Calculated properties

Crystal & Symmetry & Method & Remark & Mixing energy relative to PbSnSSe and PbSnSTe in the R$\bar{3}$m structure [meV/atom] \\
\hline
Pb2Sn2S2TeSe & C2/m & PET-OMat-S (machine-learned potential) & doubtful: the cell and its end members may not have kept one structure & 8.137 \\